Simulation summary

Crystal & Space group & Functional & Theoretical least direct gap [eV] & Theoretical band gap with spin-orbit coupling [eV] & Density [g/cm³] & Energy above competing phases [meV/atom] \\
\hline
BaZrTeO$_{6}$ & #149 & PBE0 & 5.22 & 5.22 & 5.16 & 4 \\